First-principles data

Formula; Space group; System; Theory; Remark; Surface energy γ [J/m^2]
Co3C; Pnma; (001) surface; r2SCAN meta-GGA; -; 2.23
(102) YTaN2 surface; Pnma; -; r2SCAN meta-GGA; -; 2.14
(010) SrBi6V4O20 surface; P-1; -; r2SCAN meta-GGA; perhaps lowered by a distortion; 0.58
(111) fluorite-type strontium chloride surface; Fm-3m; -; r2SCAN+rVV10; -; 0.31